Al$_3$PAs$_2$ (No. 119) was studied in DFT (LDA), where its directional harmonic mean hole mass ⟨1/m$_h$*⟩⁻¹ equals 0.271 mₑ.

BaFe$_2$Sb$_4$O$_{14}$ (No. 15) was studied in DFT-HSE06, where its max. atomic spin moment m$_s$ equals 4.125 Bohr magnetons.

Hf3Zr2TaN6 (P3m1) was studied in HISS, where its theoretical energy gap equals 0.00 eV.

HgZnSeTe (Pmm2) was studied in PBEsol+D3(BJ)+U, where its cell volume per atom equals 26.8 Å³/atom.